Computed values

| Crystal | Case | Theory | Shortest bond from adsorbate Ru to surface Ru [Å] | Shortest bond from adsorbate C to surface Ru [Å] | Longest C-C bond length within the adsorbate [Å] | Longest Ru-C bond length within the adsorbate [Å] | Ru-H bond length within the adsorbate [Å] | C-H bond length within the adsorbate [Å] |
|---|---|---|---|---|---|---|---|---|
| Ru(cyclo[CH2CHCHCHCHCH])(CO)3 adsorbed on Ru(0001) precovered with 10.1 O per nm² | in-plane cell area 1.59 nm² | rev-vdW-DF2 | 2.70 | 1.97 | 1.47 | 2.51 | 1.81 | 1.30 |